Calculated properties

When the ZrSSe-on-HfSe<sub>2</sub> bilayer, with the ZrSSe layer ordered S-Zr-Se upward, going from AbC AbC to AbC BcA stacking by sliding (stacking listed bottom to top, anions in uppercase, layers strained to a common in-plane lattice constant) is calculated with optB86b-vdW (remark: not checked against measurements; sensitive to the choice of valence shells), the layer–layer binding energy E<sub>b</sub> in the AbC AbC stacking is 22.26 meV/Å^2, the sliding barrier relative to AbC AbC stacking is 32.35 meV per unit cell, the sliding energy barrier per unit area, starting from AbC AbC stacking is 2.702 meV/Å^2, the sliding barrier out of AbC BcA stacking is 2.72 meV per unit cell and the ideal interlayer shear strength for sliding from AbC AbC stacking is 484 MPa.